Computed values

Crystal & Space group & Theory & Direct absorption onset at α = 1 μm⁻¹ [eV] & Calculated optical absorption onset relative to E$_g$ [eV] & Direct absorption onset at α = 10 μm⁻¹ [eV] & Direct absorption coefficient at 589 nm [per μm] & η$_{max}$ of an ideal 0.5 μm thick solar cell (direct transitions only) [%] \\
\hline
(NH$_4$)$_2$Fe(C$_2$O$_4$)Cl$_3$·2H$_2$O & P2$_1$/m, no. 11 & r2SCAN+U+rVV10 shifted to the HSE06 gap & 3.68 & 0.15 & 3.83 & 0.00 & 0.7 \\